{"formula": "ZrLu2CaTe6", "sg": "C2/m, monoclinic", "xc": "r2SCAN+rVV10", "modulus of elasticity in shear [GPa]": 20, "Young's modulus E [GPa]": 50}